Simulation summary

Compound & Space group & Case & Theory & Result \\
\hline
GaFe$_{3}$Ta$_{2}$ & P6$_{3}$/mmc & - & mTASK & density of states within about 0.4 eV of the Fermi level 0.610 states/eV per atom; spin polarisation near the Fermi level 41.20 %; largest spin moment on one atom 2.479 μB \\
ordered Sn$_{0.5}$Ge$_{0.5}$InP$_{2}$ & Fmm2 & - & PBEsol & density of states within about 0.4 eV of the Fermi level 0.173 states/eV per atom \\
Mo3Ir & Pm-3n & Fe substituting for Ir, 1 in 8 & r2SCAN & density of states within about 0.4 eV of the Fermi level 0.970 states/eV per atom; spin polarisation near the Fermi level 0.96 %; net spin moment of the cell 3.769 μB; largest spin moment on one atom 2.854 μB \\
Au$_{6}$ZrMg & C2/m & - & r2SCAN & density of states within about 0.4 eV of the Fermi level 0.347 states/eV per atom \\